First-principles data

Compound	Symmetry	Functional	E$_{form}$ [eV per atom]
La2Al2SiGeO10	C2	SevenNet-l3i5+D3(BJ) (machine-learned potential)	-3.0